Computed values

Q: What does r2SCAN meta-GGA give for an additional He atom in a-WN (averaged over the simulated samples) (remark: not checked against measurements; a learned potential made the glass)?
A: The zero-point correction to the solution energy at the most stable site (from He gas) is 0.08 eV, the zero-point correction to the activation energy of permeation (from He gas) is 0.10 eV and the zero-point correction to the activation energy of diffusion is 0.02 eV.